DFT results

Compound, Method, Direction-averaged hole mass m_h (harmonic mean) [m_e]
cubic cesium lead chloride, r2SCAN, 0.213